DFT-HSE06 gives Cs5HBrF3 [Cm] (remark: doubtful: it includes the strain energy of another functional's geometry) an E_f of -2.0 eV atom⁻¹. PBEsol+D3(BJ) predicts that NaCaCdP [F-43m, No. 216] has an E_f of -0.4 eV atom⁻¹. DFT-r2SCAN gives CoPdSn4 [P4/mmm, No. 123] an E_f of -0.1 eV atom⁻¹. DFT-PBEsol gives ScNi2In [Fm-3m, No. 225] an E_f of -0.5 eV atom⁻¹. DFT-r2SCAN gives BaZrAs2O8 [C2/m, No. 12] an E_f of -2.4 eV atom⁻¹. SevenNet-l3i5 (machine-learned potential) predicts that MoP [Cmcm, No. 63] has an E_f of -0.4 eV atom⁻¹. DFT-r2SCAN predicts that InAl3P3As [Pm, No. 6] has an E_f of -0.6 eV atom⁻¹. DFT (LDA) gives Mg4STe3 [Amm2, No. 38] an E_f of -1.0 eV atom⁻¹. PBEsol+D3 gives SrAl2Ge2O8 [P-3, No. 147] an E_f of -2.5 eV atom⁻¹. SCAN+rVV10 predicts that Tl6WO12 [R-3] (remark: doubtful: it includes the strain energy of another functional's geometry) has an E_f of -1.1 eV atom⁻¹. PET-OMat-S (machine-learned potential) gives V3Mn [Cmmm, No. 65] an E_f of -0.1 eV atom⁻¹. revTPSS predicts that Mg5CdTeS2Se3 [Pmm2] (remark: doubtful: it includes the strain energy of another functional's geometry) has an E_f of -1.2 eV atom⁻¹. SCAN+rVV10 gives NbWSe2Te2 [P3m1, No. 156] an E_f of -0.5 eV atom⁻¹. DFT-r2SCAN gives AuIn2 [P4/nmm, No. 129] an E_f of -0.1 eV atom⁻¹. In the lab, AuIn2 (Fm-3m) shows a formation enthalpy of -18 kcal/mol, or -0.26 eV/atom (298.15 K). SevenNet-l3i5 (machine-learned potential) gives W2MoSi2C5 [P3m1, No. 156] an E_f of 0.3 eV atom⁻¹. r2SCAN+rVV10 predicts that Ru2AlSi2 [P-3m1] has an E_f of -0.4 eV atom⁻¹.